[HISS] MgHf2Ni2, (100) film, about 7 Å thick (on the ordered crystal's own axes), with Sc for the outermost Hf: theoretical energy band gap = 0.00 eV
[GGA-PBEsol] Y3Au2Ge4 in C2/m: density of states within about 0.2 eV of the Fermi energy = 0.363 states/eV per atom
[GGA-PBEsol] tetragonal CoNi2CuAl4 in P4mm, tetragonal, neutral copper vacancy, 32-atom cell: mean radial shift ⟨Δr⟩ of the defect's first neighbours (negative if inward) = -0.037 angstrom, maximum host-atom displacement = 0.076 angstrom
[HSE03] IrB, (100) film, about 8 Å thick: workfunction = 5.20 eV